Relaxed structures from a DFT study of interstitial O near the interface of SiO2 on the polar faces of 4H-SiC

They can include metastable forms and reference structures, such as a clean host or a free molecule. Learned potentials proposed many of the starting structures, and made any amorphous part.

A periodic cell (C91H8O64Si120, charge +1, net moment 1 μB), relaxed in HSE06:
283
Lattice="11.0972 0 0 -0.4268 11.089 0 -0.8096 0.6209 25.9901" pbc="T T T"
C 4.031 4.635 0.528
C 3.145 7.637 0.643
C 7.922 1.058 0.733
C 4.86 1.653 0.724
C 0.945 5.301 0.73
C 6.127 6.868 0.724
C 8.237 9.037 0.71
C 10.813 0.119 0.78
C 1.846 2.393 0.799
C 9.979 3.053 0.793
C 6.997 3.892 0.793
C 9.165 6.067 0.796
C 0.155 8.294 0.817
C 5.269 9.83 0.806
C 2.274 10.563 0.792
Si 2.728 5.864 1.183
Si 3.576 2.917 1.29
Si 5.706 5.136 1.312
Si 4.849 8.097 1.35
Si 7 10.335 1.28
Si 1.418 0.669 1.403
Si 6.551 2.182 1.367
Si 0.565 3.586 1.404
Si 8.706 4.321 1.392
Si -0.252 6.594 1.445
Si 7.827 7.33 1.353
Si 1.865 8.823 1.363
Si 9.947 9.506 1.385
Si 3.988 11.046 1.396
Si 9.595 1.372 1.505
C 2.73 5.847 3.135
C 6.57 2.154 3.249
C 3.59 2.908 3.199
C 5.706 5.113 3.208
C 7.86 7.319 3.235
C 4.858 8.076 3.23
C 1.884 8.807 3.247
C 7.014 10.317 3.198
C 1.443 0.672 3.279
C 9.578 1.393 3.339
C 0.592 3.615 3.278
C 8.713 4.361 3.265
C -0.24 6.573 3.295
C 9.978 9.524 3.266
C 4.008 11.037 3.267
Si 2.313 4.136 3.839
Si 4.428 6.346 3.833
Si 6.573 8.576 3.839
Si 6.148 0.432 3.872
Si 3.158 1.183 3.875
Si 0.185 1.901 3.931
Si 8.275 2.638 3.895
Si 5.286 3.392 3.858
Si 10.42 4.849 3.899
Si 7.417 5.598 3.859
Si 1.478 7.077 3.86
Si 9.562 7.809 3.893
Si 3.585 9.309 3.88
Si 0.597 10.03 3.89
Si 8.704 10.756 3.904
C 2.33 4.129 5.743
C 7.431 5.597 5.747
C 4.442 6.344 5.731
C 6.581 8.566 5.734
C 6.16 0.417 5.758
C 3.172 1.174 5.769
C 0.189 1.899 5.801
C 8.285 2.634 5.772
C 5.302 3.381 5.751
C 10.43 4.852 5.773
C 1.484 7.074 5.75
C 9.576 7.808 5.771
C 3.597 9.303 5.767
C 0.611 10.03 5.78
C 8.714 10.756 5.781
Si 1.472 0.669 6.408
Si 9.57 1.396 6.387
Si 6.577 2.137 6.38
Si 3.603 2.893 6.392
Si 0.629 3.63 6.385
Si 8.718 4.362 6.374
Si 5.721 5.111 6.362
Si 2.754 5.845 6.388
Si -0.223 6.579 6.372
Si 7.858 7.328 6.362
Si 4.878 8.066 6.372
Si 1.899 8.797 6.393
Si 10.003 9.532 6.401
Si 7.008 10.277 6.397
Si 4.029 11.026 6.395
C 8.73 4.359 8.247
C 5.726 5.113 8.24
C -0.211 6.583 8.243
C 7.863 7.334 8.232
C 1.478 0.672 8.292
C 9.575 1.391 8.256
C 6.58 2.126 8.257
C 3.613 2.887 8.284
C 0.644 3.631 8.259
C 2.76 5.843 8.278
C 4.888 8.065 8.262
C 1.907 8.798 8.277
C 10.011 9.536 8.28
C 7.015 10.28 8.283
C 4.035 11.023 8.285
Si 10.043 3.105 8.849
Si 6.994 3.856 8.833
Si 9.166 6.116 8.822
Si 7.877 0.916 8.916
Si 4.885 1.652 8.94
Si 1.912 2.401 8.926
Si 4.036 4.608 8.918
Si 1.056 5.347 8.913
Si 6.169 6.83 8.884
Si 3.193 7.565 8.915
Si 0.201 8.3 8.9
Si 8.3 9.045 8.902
Si 5.312 9.784 8.919
Si 2.335 10.522 8.914
Si -0.662 11.266 8.909
C 10.065 3.09 10.705
C 6.994 3.845 10.677
C 9.174 6.121 10.665
C 7.889 0.921 10.818
C 1.918 2.411 10.824
C 4.048 4.608 10.817
C 1.063 5.343 10.815
C 6.18 6.827 10.771
C 3.206 7.566 10.811
C 0.204 8.294 10.783
C 8.306 9.043 10.789
C 5.321 9.783 10.814
C 2.34 10.523 10.794
C -0.659 11.274 10.793
C 4.89 1.652 10.859
Si 8.739 4.357 11.085
Si 1.484 0.675 11.4
Si 6.617 2.163 11.448
Si 5.782 5.093 11.381
Si -0.247 6.562 11.397
Si 7.893 7.299 11.384
Si 1.908 8.799 11.41
Si 10.023 9.542 11.393
Si 7.031 10.28 11.435
Si 9.596 1.425 11.454
Si 3.612 2.902 11.5
Si 0.615 3.624 11.457
Si 2.776 5.846 11.453
Si 4.917 8.058 11.45
Si 4.036 11.001 11.472
C 8.764 4.331 12.805
C 1.5 0.672 13.249
C 5.842 5.074 13.25
C -0.264 6.529 13.293
C 7.923 7.262 13.272
C 1.902 8.792 13.276
C 10.037 9.553 13.255
C 7.043 10.276 13.316
C 9.604 1.449 13.42
C 6.643 2.172 13.371
C 0.586 3.626 13.398
C 2.808 5.858 13.352
C 4.951 8.046 13.372
C 4.047 10.979 13.384
C 3.604 2.918 13.454
Si 10.213 4.791 13.839
Si 7.658 5.432 13.783
Si 9.615 7.812 13.846
Si 8.376 2.879 13.869
Si 4.584 6.295 13.909
Si 1.444 7.072 13.892
Si 6.687 8.524 13.949
Si 0.641 10.041 13.87
Si 8.75 10.771 13.923
Si 6.195 0.425 13.963
Si 3.185 1.14 13.953
Si 0.251 1.87 13.972
Si 5.373 3.411 13.951
Si 2.269 4.195 14.037
Si 3.593 9.211 13.989
C 8.738 4.407 15.121
H 1.281 7.152 15.339
O 4.849 6.157 15.53
O 9.555 7.943 15.472
O 0.693 10.204 15.509
O 8.757 10.511 15.549
O 6.106 0.429 15.577
O 2.983 1.007 15.579
O 0.475 1.658 15.62
O 5.561 3.626 15.572
O 2.019 4.483 15.647
O 7.013 8.562 15.574
O 3.418 8.917 15.59
Si 8.504 9.004 16.123
Si 1.555 0.53 16.202
H 8.72 4.453 16.205
Si 5.238 4.909 16.505
H 10.489 1.866 16.941
O 2.533 6.752 17.039
Si 3.219 8.221 17.046
Si 6.279 0.756 17.139
Si 2.458 5.141 17.072
O 7.507 1.793 17.286
O 3.928 4.555 17.373
O 6.317 5.267 17.642
O 4.946 1.47 17.726
O 4.675 8.155 17.718
O 8.755 8.965 17.69
O 10.112 1.659 17.805
O 1.225 11.468 17.798
O 6.123 10.425 17.882
O 2.285 9.137 17.966
Si 8.704 2.224 18.283
O 1.573 4.633 18.319
O 8.772 3.843 18.439
Si 5.621 9.077 18.636
O 8.995 6.525 18.714
Si 1.557 10.256 18.848
Si 8.416 8.02 18.953
Si 4.606 2.207 19.131
O 6.814 8.096 19.096
O 3.052 2.625 19.239
Si 5.932 5.018 19.241
O 5.551 3.462 19.411
Si 8.749 5.103 19.458
O 0.205 9.664 19.464
Si 1.967 3.74 19.626
O 8.38 1.506 19.693
H 4.874 5.908 19.71
O 4.817 9.535 19.946
O 7.277 5.227 20.114
O 2.478 10.667 20.125
O 0.608 3.046 20.15
O 4.962 1.126 20.265
O 9.057 8.647 20.283
O 9.848 4.873 20.612
Si 4.021 10.742 20.635
Si -0.818 9.605 20.699
O 2.524 4.669 20.864
O 9.77 11.091 21.024
Si 9.067 1.132 21.086
Si -0.42 3.644 21.254
O 9.689 2.476 21.717
O 1.128 6.701 21.755
O -0.147 8.984 22.028
O 7.514 11.501 22.048
Si 1.733 5.254 22.156
O 4.369 10.617 22.213
O 6.882 1.335 22.373
O 0.488 4.241 22.467
Si 0.248 7.615 22.753
O 10.017 6.78 23.21
Si 5.361 11.467 23.165
O 2.571 5.497 23.516
O 4.939 1.344 24.077
O 8.831 4.466 24.121
O 1.166 7.923 24.056
O 9.714 2.019 24.336
O 4.131 3.678 24.277
O 3.934 8.216 24.3
O 6.679 8.205 24.323
O 6.113 10.583 24.26
O 5.067 5.992 24.351
O 2.362 10.161 24.378
O 8.68 10.353 24.378
O -0.06 11.192 24.366
O 2.428 1.677 24.474
Si 9.602 5.876 24.475
Si 3.683 5.162 24.634
Si 5.301 7.515 24.847
Si 2.437 8.596 24.783
Si 7.282 9.656 24.835
Si 3.905 2.224 24.868
Si 1.426 11.332 24.942
Si 9.583 11.618 24.904
Si 8.759 3.12 25.051
O -0.098 5.667 25.317
O 7.395 2.154 25.351
O 8.577 6.771 25.369
H 0.966 3.027 25.695
H 6.217 4.494 25.689
H -0.667 8.872 25.713
H 4.422 10.471 25.706

A periodic cell (C91H8O63Si120), relaxed in r2SCAN:
282
Lattice="11.0972 0 0 -0.4268 11.089 0 -0.8096 0.6209 25.9901" pbc="T T T"
C 4.094 4.651 0.483
C 4.972 1.648 0.632
C 3.195 7.641 0.59
C 7.998 1.067 0.72
C 1.917 2.399 0.748
C 1.006 5.321 0.712
C 6.191 6.883 0.685
C 8.326 9.033 0.725
C 2.351 10.585 0.745
C 10.887 0.123 0.76
C 10.049 3.069 0.775
C 7.063 3.908 0.768
C 9.221 6.082 0.792
C 0.218 8.305 0.795
C 5.333 9.831 0.777
Si 2.787 5.874 1.147
Si 3.661 2.913 1.211
Si 7.067 10.338 1.244
Si 6.627 2.192 1.337
Si 5.766 5.149 1.275
Si 7.886 7.333 1.347
Si 4.902 8.101 1.31
Si 1.931 8.839 1.319
Si 4.065 11.061 1.349
Si 1.492 0.678 1.369
Si 0.637 3.598 1.368
Si 8.769 4.333 1.371
Si -0.193 6.604 1.423
Si 10.022 9.514 1.381
Si 9.668 1.382 1.479
C 3.645 2.913 3.149
C 2.775 5.859 3.112
C 6.619 2.166 3.227
C 8.759 4.372 3.25
C 5.751 5.126 3.183
C 7.899 7.329 3.23
C 4.899 8.085 3.202
C 1.931 8.821 3.217
C 7.059 10.328 3.179
C 4.059 11.052 3.233
C 1.493 0.685 3.253
C 9.625 1.403 3.319
C 0.642 3.625 3.251
C -0.199 6.587 3.279
C 10.028 9.536 3.26
Si 3.208 1.194 3.847
Si 5.331 3.402 3.83
Si 2.364 4.14 3.807
Si 7.458 5.607 3.846
Si 4.47 6.356 3.811
Si 1.52 7.089 3.837
Si 6.612 8.587 3.822
Si 6.194 0.443 3.851
Si 0.231 1.911 3.91
Si 8.32 2.647 3.879
Si 10.466 4.859 3.88
Si 9.603 7.819 3.882
Si 3.629 9.322 3.853
Si 0.644 10.042 3.872
Si 8.747 10.766 3.889
C 6.185 0.43 5.749
C 5.328 3.394 5.737
C 2.357 4.137 5.724
C 7.455 5.608 5.741
C 4.469 6.356 5.72
C 1.507 7.086 5.738
C 6.604 8.579 5.728
C 3.2 1.186 5.754
C 0.214 1.91 5.788
C 8.311 2.645 5.764
C 10.455 4.863 5.762
C 9.598 7.82 5.765
C 3.623 9.317 5.752
C 0.637 10.043 5.769
C 8.737 10.769 5.774
Si 1.496 0.681 6.399
Si 9.591 1.409 6.384
Si 6.599 2.15 6.375
Si 3.627 2.905 6.381
Si 0.651 3.641 6.374
Si 8.739 4.373 6.369
Si 5.743 5.123 6.357
Si 2.776 5.854 6.371
Si -0.204 6.591 6.365
Si 7.877 7.34 6.359
Si 4.899 8.08 6.366
Si 1.922 8.811 6.382
Si 10.023 9.545 6.395
Si 7.028 10.29 6.393
Si 4.052 11.038 6.387
C 5.731 5.125 8.244
C -0.21 6.596 8.243
C 7.865 7.347 8.238
C 1.485 0.684 8.29
C 9.579 1.404 8.26
C 6.585 2.139 8.263
C 3.621 2.899 8.283
C 0.645 3.642 8.256
C 8.732 4.37 8.251
C 2.763 5.852 8.269
C 4.893 8.078 8.266
C 1.91 8.812 8.273
C 10.013 9.55 8.282
C 7.018 10.293 8.288
C 4.042 11.034 8.287
Si 6.993 3.868 8.848
Si 9.164 6.127 8.832
Si 7.876 0.928 8.928
Si 4.886 1.662 8.95
Si 1.915 2.417 8.921
Si 10.039 3.119 8.857
Si 4.038 4.62 8.92
Si 1.056 5.36 8.907
Si 6.17 6.842 8.896
Si 3.19 7.574 8.906
Si 0.202 8.314 8.901
Si 8.298 9.059 8.913
Si 5.314 9.798 8.934
Si 2.34 10.536 8.917
Si -0.66 11.28 8.912
C 10.038 3.104 10.723
C 6.971 3.856 10.702
C 9.152 6.131 10.682
C 7.867 0.931 10.84
C 1.903 2.432 10.821
C 4.032 4.624 10.829
C 1.041 5.359 10.811
C 6.162 6.841 10.794
C 3.175 7.575 10.802
C 0.186 8.31 10.79
C 8.286 9.059 10.809
C 5.305 9.797 10.845
C 2.327 10.539 10.803
C -0.674 11.289 10.802
C 4.872 1.662 10.884
Si 8.713 4.372 11.122
Si 1.471 0.7 11.403
Si 5.76 5.108 11.417
Si -0.269 6.577 11.408
Si 7.872 7.319 11.421
Si 1.893 8.814 11.419
Si 10.002 9.558 11.409
Si 9.57 1.431 11.48
Si 6.594 2.171 11.487
Si 3.591 2.918 11.518
Si 0.592 3.642 11.456
Si 2.75 5.858 11.46
Si 4.878 8.067 11.463
Si 7.014 10.293 11.488
Si 4.015 11.011 11.515
C 8.723 4.338 12.847
C 1.474 0.708 13.244
C 5.806 5.086 13.3
C -0.305 6.543 13.3
C 7.902 7.275 13.321
C 1.869 8.806 13.284
C 10.011 9.565 13.271
C 9.562 1.442 13.447
C 6.604 2.175 13.426
C 0.546 3.643 13.385
C 2.757 5.864 13.355
C 4.843 8.039 13.362
C 7.015 10.282 13.384
C 4.005 10.988 13.446
C 3.567 2.937 13.477
Si 7.622 5.454 13.849
Si 0.62 10.079 13.847
Si 8.342 2.882 13.92
Si 10.18 4.806 13.867
Si 1.401 7.09 13.901
Si 9.586 7.84 13.898
Si 3.144 1.17 14.002
Si 0.201 1.899 13.977
Si 5.33 3.42 14.005
Si 4.524 6.301 13.96
Si 6.59 8.525 14.019
Si 8.729 10.75 14.014
Si 6.155 0.423 14.051
Si 2.214 4.212 14.051
Si 3.535 9.218 14.082
C 8.712 4.417 15.174
H 1.245 7.167 15.344
O 9.674 7.942 15.516
O 0.69 10.283 15.466
O 2.91 1.089 15.634
O 0.399 1.739 15.608
O 5.476 3.612 15.635
O 4.691 6.106 15.584
O 6.463 8.391 15.576
O 8.852 10.469 15.633
O 6.028 0.431 15.663
O 1.916 4.514 15.65
O 3.257 8.933 15.684
Si 1.446 0.627 16.206
H 8.704 4.456 16.26
Si 9.308 9.168 16.524
Si 5.103 4.88 16.582
Si 2.312 5.155 17.102
O 2.339 6.766 17.11
Si 2.977 8.269 17.175
Si 6.149 0.688 17.254
O 7.407 1.703 17.407
O 3.769 4.546 17.426
O 8.152 8.695 17.507
O -0.555 9.38 17.519
O 4.816 1.414 17.832
O 6.162 5.167 17.763
O 0.939 11.485 17.801
O 4.426 8.152 17.86
O 9.913 1.479 18.036
O 5.935 10.382 18.033
O 1.963 9.14 18.108
O 1.398 4.605 18.319
H -0.378 1.825 18.431
Si 8.515 2.145 18.486
Si 0.6 9.991 18.471
O 8.674 3.765 18.586
O 8.712 6.476 18.83
Si 5.38 9.059 18.8
Si 8.147 7.998 18.95
Si 4.376 2.078 19.247
O 2.823 2.542 19.203
Si 5.734 4.901 19.355
O 6.588 8.129 19.378
O 5.296 3.363 19.55
Si 1.807 3.705 19.619
Si 8.556 5.053 19.58
H 4.708 5.837 19.8
O 8.03 1.515 19.902
O 9.1 8.778 19.989
O 4.461 9.506 20.024
O 0.411 3.057 20.143
O 7.082 5.071 20.244
O 4.606 1.029 20.43
Si -0.834 9.774 20.544
O 9.688 4.903 20.725
O 2.418 4.603 20.851
Si 3.856 10.624 21.021
O 9.445 11.083 21.118
Si 8.755 1.164 21.299
Si -0.56 3.657 21.315
O 2.313 10.403 21.288
O 1.104 6.694 21.708
O 9.552 2.492 21.78
O -0.21 9 21.838
Si 1.678 5.247 22.15
O 4.871 10.528 22.305
O 7.558 0.888 22.362
O 0.416 4.25 22.487
Si 0.244 7.697 22.643
O 10.026 6.86 23.176
Si 5.784 11.519 23.152
O 2.574 5.496 23.481
O 5.264 1.56 23.798
O 1.176 8.021 23.945
O 8.897 4.5 24.094
O 4.207 3.723 24.224
O 3.968 8.195 24.246
O 9.805 2.047 24.336
O 5.127 6.019 24.297
O 6.707 8.3 24.27
O 8.795 10.352 24.346
O 0.052 11.263 24.322
O 2.662 1.639 24.363
Si 9.648 5.934 24.437
O 2.485 10.175 24.365
O 6.274 10.758 24.487
Si 3.73 5.192 24.578
Si 4.138 2.218 24.723
Si 2.473 8.602 24.713
Si 5.355 7.546 24.799
Si 7.394 9.681 24.87
Si 1.552 11.361 24.881
Si 9.685 11.635 24.882
Si 8.839 3.156 25.031
O 7.466 2.2 25.318
O -0.044 5.721 25.27
O 8.596 6.804 25.336
H 1.023 3.027 25.643
H 6.281 4.511 25.664
H -0.62 8.882 25.69
H 4.48 10.464 25.676
